According to r2SCAN+rVV10, acetylacetone (enol) adsorbed on Si(100)-(2×1), with one OH and one H on each dimer, and every OH on the same side of the row (molecular adsorbate, areal density 0.85 nm⁻²) (remark: at best metastable, as a reacted form is lower in r2SCAN+rVV10) has a sum of the net atomic Bader charges over the adsorbate of 0.03 e and a vacuum level shift ΔE_vac due to adsorption of -0.52 eV.

According to DFT-r2SCAN, the O vacancy neighboring an interstitial H atom in alpha-quartz SiO2 (charge -1, C1 symmetry, atom: the defect's H, with 1 Si as neighbours) has an Einstein frequency along the stiffest axis (all other atoms fixed) of 1954 cm^-1, an Einstein wavenumber along the intermediate principal axis (all other atoms fixed) of 1025 cm^-1 and an Einstein-oscillator wavenumber ν̃_E for one atom vibrating along its axis of smallest force constant in an otherwise rigid lattice of 1010 cm^-1.

According to HSE06 on r2SCAN geometries, an O atom (bonded to 2 In and 1 Zn; 2.97 Å from the defect) at an O vacancy holding two H (charge +2; as one H on metal and a hydroxyl; the missing O was bonded to 2 In, 1 Ga and 1 Zn; nearest metals In at 2.0 Å, Zn at 2.1 Å, Ga at 2.3 Å, In at 2.8 Å and Zn at 3.2 Å) in am-InGaZnO4 (remark: such values missed their lab check; a learned potential made the glass) has an electric quadrupole coupling constant C_Q of the O-17 nucleus of 5.82 MHz.

At the r2SCAN+rVV10 level, tBuCOOH adsorbed on amorphous HfO2 with 6.7 OH per nm² (molecular adsorbate, areal density 0.84 nm⁻²) (remark: one small patch, and a learned potential made the glass; at best metastable, as a reacted form is lower in r2SCAN+rVV10) shows a sum of the net atomic Bader charges over the adsorbate of -0.03 e and a vacuum level shift ΔE_vac due to adsorption of -0.27 eV.

According to ωB97M-V without VV10//ωB97X-D3(BJ), gaseous SiH2(PMe3) (name: dihydrido(trimethylphosphine)silicon) (remark: not checked against measurements) has a mean electronic polarisability at zero frequency of 15.8 Å^3.

At the HISS level, a Br dopant on an O site in sapphire (Al2O3) (total spin moment of 0 μB in the +1 charge state and 1 μB in the 0 charge state) (remark: one charge is never the lowest (negative U); one vibration describes it poorly; from an extrapolated curve; such barriers missed their lab check, and real ones can be far lower) shows a ΔE_b for electron capture, q = +1 (classical, from potential energy curves along the configuration coordinate) of 0.67 eV and a Marcus barrier for electron capture in charge state +1 of 0.48 eV.

At the r2SCAN-D4//ωB97X-D3(BJ) level, the gas-phase dissociative ionization e⁻ + SnCl(OH)3 → SnCl(OH)2⁺ + OH + 2 e⁻ (remark: not checked against measurements) shows a minimum energy thermochemically required for the reaction at 0 K of 11.89 eV.

According to HSE06 + one-dimensional multiphonon theory, a Nb dopant on a Si site in β-Si3N4 (total spin moment of 0 μB in the +1 charge state and 1 μB in the 0 charge state) (remark: other routes probably dominate; such values missed their lab check badly, and real capture can be far faster) has a σ_p(T = 300 K) for direct multiphonon capture of a hole at a defect of charge 0 of 4.1e-23 cm², a σ_p(T = 150 K) for direct multiphonon capture of a hole at a defect of charge 0 of 2.3e-23 cm², a σ_p(T = 450 K) for direct multiphonon capture of a hole at a defect of charge 0 of 1.3e-22 cm², a C_p (300 K, direct multiphonon capture, defect charge q = 0 before capture) of 4.8e-16 cm³/s and an E_a(σ_p) near 300 K, q = 0 before capture of 0.05 eV.

According to r2SCAN+rVV10, the reaction H2 → H* + H* (with one H going to the surface's N) on bare cubic TaN(100), distorted (1.54 nm² of surface per supercell) (remark: a structure isn't fully relaxed; the ideal slab's distortion is peculiar to this cell) has a H-N distance of the bond formed in the reaction, in the product geometry of 1.03 Å.

According to HSE06 ΔSCF on r2SCAN+rVV10 geometries, an I atom (in H2ISi; bonded to Si, and to Ge of the surface) of reacted SiH2I2 (split into H2ISi (on Ge) and I (on Ge)) on Ge(100)-p(2×2) (clean, buckled dimers) (coverage 0.78 × 10¹⁴ cm⁻²) (remark: its lab check passed, but had no case like this; other products may be lower) has an I 3d5/2 core ionization energy (relative to the vacuum level of the surface with no adsorbate, calibrated using one experimental peak) of 625.30 eV.

According to PBE0-D3(BJ), the gas-phase reaction ZnCl(NHiPr) → ZnCl(NH2) + propene has a magnitude of the imaginary vibrational frequency at the first-order saddle point of 1074 cm^-1, a breaking C-H bond length in the transition state of 1.728 Å, a breaking N-C bond length in the transition state of 1.565 Å and a d(N-H) of the forming bond in the transition state of 1.143 Å.

According to PBEsol ΔSCF on r2SCAN+rVV10 geometries, a Zr atom (in C5H6OZr; bonded to O and 5 C, and to 3 O of the surface) of the adsorbed product of the step (O)2Zr(C5H5)(NMe2)* + H2O → (O)2Zr(C5H5)(OH)* + HNMe2 (earlier: ZrCp(NMe2)3 binds at O-H and loses NMe2 as HNMe2, then the grafted group loses NMe2 as HNMe2 to another O-H) on ZrO2(-111) (monoclinic, hydroxylated, bridging OH at 4.5 nm⁻²) (coverage 0.75 × 10¹⁴ cm⁻²) (remark: not checked against measurements; the product may have lower forms; less sure for a transition metal in a compound) has a core-level Zr 3d5/2 binding-energy shift (relative to Zr bonded to 3 N and 5 C in gaseous ZrCp(NMe2)3) of 0.39 eV.